DFT-r2SCAN predicts that Heusler YPd$_2$Sn has a lowest optical phonon at the zone centre (negative if imaginary) of 60.08 cm⁻¹.
MS0 predicts that Ir$_2$AuZn$_3$ [P4/mmm] has a volume of 14 Å³/atom.
r2SCAN+rVV10 predicts that fluorite-type CoSi$_2$ [Fm$\bar{3}$m] (+1% equibiaxial strain in (111)) has a density of states within about 0.2 eV of the Fermi level of 0.327 states/eV per atom, a mean Fermi velocity of 7.752 10⁵ m/s, a Drude plasma energy (mean over directions) of 6.513 eV, a Drude plasma energy (in the basal plane) of 6.496 eV, a Drude plasma energy (along c) of 6.547 eV and a resistivity times mean free path, ρλ (mean over directions) of 9.374 10⁻¹⁶ Ω m². Experimentally, unstrained CoSi2 (Fm-3m) has a plasma energy of 5.8 eV (optical).
rev-vdW-DF2 gives Li$_2$Ga$_2$Se$_3$S [C2] a mean electron effective mass of 0.25 m_e.
DFT (LDA) gives α-Ti [P6$_3$/mmc] (under uniaxial strain of -2% in the [0001] direction) a density of states within about 0.2 eV of the Fermi level of 1.140 states/eV per atom, a mean Fermi velocity of 2.660 10⁵ m/s, an energy relative to the unstrained cell of 2.837 meV/atom and a uniaxial stress, positive in tension of -3.029 GPa.
PET-OMat-S (machine-learned potential) gives AgCuZnSiSe4 [I-4] a formation energy of -0.4 eV/atom.
HISS+SOC gives Rb2InBiI6 [R-3, #148] (remark: doubtful: the gap is so narrow that the bands may be crossed or inverted) a theoretical band gap of 0.1 eV.
DFT-PBEsol predicts that Cu$_2$HgSnS$_3$Te [Cm] has a bulk modulus of 67 GPa.